DFT results

When a free-standing 2D crystal of monoclinic Pt3TeS2Se3 (Cm) (1 ML) is calculated with DFT (LDA) (remark: doubtful), the electron affinity is 4.32 eV.

We ran vdW-DF on the (11-20) facet of hexagonal magnesium oxide (MgO) (P63mc) (8.1 Å slab) and found that its electron affinity is 2.35 eV. When MgO (Fm-3m) is measured, the electron affinity is 1 eV.